Computed values

Q: What does PET-OMat-S (machine-learned potential) give for ZrNbGaC [P3m1] (P3m1 order with 33% unlike pairs)?
A: The V/N is 16 Å3/atom.